Computed values

| Formula | Space group | Method | Magnetization M [Bohr magnetons per atom] |
|---|---|---|---|
| Sc3FeC4 | Immm, no. 71 | WC | 0.07 |